TASK on r²SCAN geometries predicts that C-doped Ge (Fd-3m, 3.12 at.% substitutional C, 1.4×10²¹ cm⁻³) (periodically repeated neutral dopants, lattice constants fixed at the undoped r2SCAN values, no SOC, L-point conduction band edge) (remark: not checked against measurements; the band edge that is followed isn't the host's outermost in this method) has a theoretical undoped band-gap energy E$_{g0}$ of 0.786 eV.